| Crystal | System | Theory | Net spin on all the B atoms [electrons] | Net spin on all the N atoms [electrons] |
|---|---|---|---|---|
| hexagonal boron nitride | N on the B site next to B on the N site, S = 1/2 center of roughly Cs symmetry in charge state +1, lattice constants from experiment | HSE06 | 0.05 | 0.95 |